Crystal; Space group; Theory; Result
V4CAs2N; P-3m1; r²SCAN; "permittivity at 633 nm (ε1) -1.3; permittivity at 633 nm (ε2) 21"
C11H11N3O3; P21; r2SCAN+rVV10; density 1.54 g/cm³